Simulation summary

formula & space group & case & theory & remark & H − H(P42/mnm) [meV per atom] \\
\hline
CSe$_2$ & P4$_2$/mnm & 4 GPa, relaxed from the P41212 structure & DFT (LDA) & doubtful: it includes the strain energy of another functional's geometry & 6.40 \\
CS$_2$ & Cmce & pressurized to 2 GPa & r2SCAN+D3(BJ) & - & -23.09 \\